## a 3-atom Nb cluster on bare AlN(10-10), lowest form found, unreacted with the surface
rev-vdW-DF2 results
remark: the same calculation in r2SCAN+rVV10 missed its lab check; the program warned about an electronic state; the flat form isn't level
average binding energy per atom of the supported cluster, free-atom reference (positive = bound): 5.47 eV

## AlH2Cp adsorbed on Al-terminated Ni2Al3(10-11)
detailed balance with unit sticking on rev-vdW-DF2 results
remark: this method missed its lab check on binding energies; an adsorbate's ring lies on the surface, and has nearly left its metal
log10 of the desorption rate constant in s⁻¹ at 200 °C: -5.3
log10 of the desorption rate constant in s⁻¹ at 300 °C: -0.9
log10 of the desorption rate constant in s⁻¹ at 400 °C: 2.2

## F migration toward the surface in the Ru/Si-terminated CsCl-type RuSi(110) slab, 1.4 F atoms/nm², from the lowest-energy site at a depth of 2.15–4.3 Å to the lowest-energy site within 2.15 Å below the surface
RPBE on rescaled rev-vdW-DF2 geometries results
remark: not checked against measurements; the shallow and deep sites lie at nearly one depth
overall activation barrier Ea (not ZPE-corrected): 0.12 eV

## otherwise bare GaP(110), reaction C2H5* → H* + C2H4(g) (β-hydride elimination; the group's β H atom goes to a surface P atom that is bonded to its site) at two bonded surface atoms (Ga-C2H5 and bare P), cell cross-section 1.25 nm² parallel to the surface
transition-state theory on RPBE//r2SCAN+rVV10 results
remark: not checked against measurements
common logarithm of the reaction rate constant over the barrier (s⁻¹) at T = 400 °C: 4.5
common logarithm of the reaction rate constant over the barrier (s⁻¹) at T = 550 °C: 6.0
common logarithm of the reaction rate constant over the barrier (s⁻¹) at T = 700 °C: 7.0

## F at a subsurface interstitial site of the Ni/Si-terminated NiSi(010) surface, axes b < a < c, 1.7 F atoms/nm², most stable site 2.15 to 4.3 Å deep
RPBE on rescaled rev-vdW-DF2 geometries results
remark: the same calculation in rev-vdW-DF2 missed its lab check on pure metals
reaction energy for HF(g) → F(absorbed) + ½ H2(g) (negative if exothermic): 3.16 eV
energy relative to the F adatom: 4.54 eV

## wurtzite GaN (P63mc), substitutional cobalt impurity at the gallium site, charge +1, spin 5/2, about C3v symmetry, nucleus: Ga with 4 N at 1.93 to 1.99 Å, 3.19 Å from the atom with the most spin, mean of 3 alike
DD-PBE0 on HSE06 geometries results
remark: the isotropic part lacks core polarization
A_iso(⁶⁹Ga): -5.30 MHz
Ga-69 dipolar hyperfine constant A_dip (A∥ = A_iso + 2A_dip): 1.79 MHz

## polar orthorhombic Hf0.5Zr0.5O2(111) thin film (space group Pca2_1) with iridium (111) top and bottom electrodes shorted together, 6 cation planes thick, ordered alloy, fcc Ir strained to fit the film, abrupt single-domain model, polarization counted from cubic fluorite, with 1/2 O added for each outermost cation at its top interface
TASK on r2SCAN+rVV10 geometries results
remark: not checked against measurements; such voltages were far off in lab checks, mostly with the wrong sign
built-in voltage (ΦBn,top − ΦBn,bottom)/q at D = 0: 0.63 V

## HfZrO4 (P-1), Ba on Zr's site, an ordered alloy
r2SCAN with HSE06 band edges + a polaron self-interaction correction results
remark: a charge may not be stable
zero-phonon line energy E_ZPL for capture of an electron by the defect with charge -1: 3.64 eV
E_rel (e⁻ capture at q = -1): 1.34 eV
mean phonon energy ħω for electron capture at q = -1: 67 meV
classical NMP barrier (e⁻ capture, initial charge state -1): 0.99 eV
full width at half maximum of the emission band at 300 K for electron capture at charge -1: 0.76 eV

## bare α-Al2O3(1-102), ordered monolayer of the thiol C18H38S (R-SH → RS* + H*, R = octadecyl, H* on a surface anion), 4.11 molecules per nm², 1 per cell
BEEF-vdW on rev-vdW-DF2 geometries results
remark: not checked against measurements
reaction energy per molecule relative to the uncoated surface and gas-phase molecules (negative = favorable): -2.10 eV

## aqueous MoO2(OH)-OMoO2OH + OH⁻ reaction (Mo–O cleavage, MoO3 cluster model), no extra explicit waters, [etchant] = 1 mol/L, by hydrolysis
LC-ωPBE-D3(BJ)/SMD//B3LYP-D4 results
remark: this method missed its lab check; the change with temperature is unreliable; the metal has fewer neighbors than in many solids, so may react far more easily than its film; the metal may hold too few waters; with so few waters the barrier may be far off; ωB97M-V's barriers on metals are below measured ones; forms with a further bridge, which can be much lower, were left out
lg(k/s⁻¹) per bond from Eyring theory at 80 °C and c(etchant) = 1 mol/L: 9.5

## gaseous SiF3(OCH2CF3), name: trifluoro(2,2,2-trifluoroethoxy)silane
G0W0@ωB97X-D3(BJ)//ωB97X-D3(BJ) results
remark: not checked against measurements
binding energy of the occupied level numbered 12 from the HOMO, degenerate sets counted once: 20.9 eV
binding energy of the occupied level numbered 13 from the HOMO, degenerate sets counted once: 23.2 eV
binding energy of the occupied level numbered 14 from the HOMO, degenerate sets counted once: 26.0 eV
binding energy of the occupied level numbered 15 from the HOMO, degenerate sets counted once: 33.4 eV
binding energy of the occupied level numbered 16 from the HOMO, degenerate sets counted once: 38.6 eV
binding energy of the occupied level numbered 17 from the HOMO, degenerate sets counted once: 41.6 eV

## CdTe (F-43m) with Cl replacing 3.12% of the Te atoms (4.5×10²⁰ cm⁻³), non-SOC calculation, ordered array of charge-neutral dopants, undoped r2SCAN+rVV10 cell parameters
r2SCAN meta-GGA results
remark: the same calculation in HSE06 missed its lab check
calculated bandgap shift upon doping, measured between the host-like band edges: -0.083 eV

## the second transition state in the aqueous cleavage of the Si-O bond of Si(CH3)2-O in the ring Si(CH3)2O(SiH2O) (a cluster model of a low-k organosilicate) by HF, 3 further explicit waters, etchant at 1 mol/L, associative path; at this point: Si-O breaks
B3LYP-D4/C-PCM results
remark: a structure keeps a stray imaginary mode
Si–O distance to the leaving group: 2.216 Å
absolute value of the imaginary frequency: 145 cm-1

## tetragonal P42/nmc HfO2 with Sn substituting 6.25% of the cations, Hf30Sn2O64 SQS supercell, one configuration, matched to the polar phase's (001) plane at 0% biaxial strain, own lowest-energy orientation
r2SCAN+rVV10 results
remark: the tetragonal cell is distorted, and is tetragonal only on average
mass density ρ: 10.297 g/cm3
effective polar phonon frequency: 212 cm-1

## Si0.5Ge0.5(100)-(2×1), with one H on each dimer atom, etch step (*Ge)(*Si)(*SiH)GeH + HF(g) → (*Si)(*SiH)GeHF + *GeH (HF breaking the Ge-Ge back bond), at the Ge that starts bonded to H at 1.54, Si at 2.40, Si at 2.46 and Ge at 2.44 Å, whose 2.44 Å bond breaks, 1.22 nm² cell
transition-state theory on RPBE//r2SCAN+rVV10 results
remark: r2SCAN+rVV10 missed its lab check on barriers; one random arrangement of the alloy
log₁₀ of the barrier-crossing rate (s⁻¹ per free site) from the gas phase at 25 °C and 1 Torr: -25.2
log₁₀ of the barrier-crossing rate (s⁻¹ per free site) from the gas phase at 250 °C and 1 Torr: -13.0
log₁₀ of the barrier-crossing rate (s⁻¹ per free site) from the gas phase at 600 °C and 1 Torr: -6.5

## 4H-SiC, substitutional beryllium impurity at the silicon site, 4H polytype, charge -2, on the Si site with 4 C at 1.89 to 1.90 Å, atom: Si with 4 C at 1.83 to 1.91 Å, 3.0 Å from the defect
r2SCAN meta-GGA results
QTAIM atomic charge of Si in the ground state: 2.73 e
Bader charge difference Δq of Si (defective minus pristine crystal): 0.00 e

## hexagonal La2O3, oxygen vacancy paired with a substitutional nitrogen impurity at the oxygen site, q = 0, 4- and 6-fold O sites, Cs symmetry
r2SCAN meta-GGA results
average N–La bond length over 3 bonds to the defect N: 2.342 Å
net spin magnetic moment: 1 μ_B

## Nb (Im-3m), lithium substitutional
r2SCAN meta-GGA results
remark: not checked against measurements
dissolution energy of Li, referenced to bulk Li: 1.41 eV

## (01-12) surface of α-AlF3 at its pentacoordinate site, reaction Al(acnac)3* → Al vacancy + Al(acnac)3(g) (acnac = 4-iminopent-2-en-2-olate) at a top Al atom (originally bonded to 5 F), simulation cell with a 1.92 nm² cross-section parallel to the surface
RPBE//r2SCAN+rVV10 results
remark: not checked against measurements; a state may be metastable
desorption energy of the etching product: 0.07 eV

## bixbyite In2O3, indium vacancy paired with a substitutional nitrogen impurity at the oxygen site, charge state +1, total spin 1/2, In site with CN = 6 (avg. In–O 2.19 Å), point group ≈ C1
HSE06 hybrid DFT results
remark: this charge is never the stable one
net spin magnetization summed over all In sites: 0.03 electrons
net spin magnetization summed over all N sites: 0.71 electrons
net spin magnetization summed over all O sites: 0.26 electrons

## bare Ni(111), etch step CH3F(g) → CH3 (on 3 Ni) + F (on 3 Ni) (CH3F breaking its C-F bond), 0.83 nm² cell
r2SCAN+rVV10 results
r(F-C) at the TS, bond broken: 1.93 Å
lower bound on the magnitude of the transition-state imaginary frequency: 535 cm-1

## amorphous Al2O3 between TiN(001) electrodes, Al atom (bonded to 1 N at 1.81 Å and 3 O at 1.81 to 1.84 Å; bonded to the added N; 3.6 Å into the amorphous Al2O3 from the electrode's outer plane) at N on O's site (2.1 Å into the amorphous Al2O3 from the electrode's outer plane) in a stack
r2SCAN meta-GGA results
remark: one small model of the interface; the stack has a lower, rebuilt form
topological (Bader) charge of Al in the ground state: 2.56 e
number of electrons gained by the core-ionized atom in bands within ~1 eV of EF: 0.02

## one H2S molecule on free-standing monolayer h-BN with a pyrene-shaped 16-atom pore (four fused rings) whose 10 edge atoms are each terminated by one H, upper-side physisorbed state, the relaxed defect's two faces being inequivalent and one denoted upper
HSE06-D3(BJ) on r2SCAN+rVV10 geometries results
calculated Γ-point energy gap Eg in a supercell with 122 sheet atoms: 5.70 eV

## AlH2(EtCp) adsorbed on Al-terminated NiAl(100)
rev-vdW-DF2 results
remark: an adsorbate's ring lies on the surface, and has nearly left its metal
shortest bond from adsorbate Al to surface Al: 2.63 Å
smallest bond length between Al of the adsorbate and Ni of the surface: 2.66 Å
smallest bond length between C of the adsorbate and Al of the surface: 2.04 Å
smallest bond length between H of the adsorbate and Al of the surface: 1.76 Å
maximum C–C bond distance in the adsorbate: 1.57 Å
Al–C bond distance in the adsorbate: 1.95 Å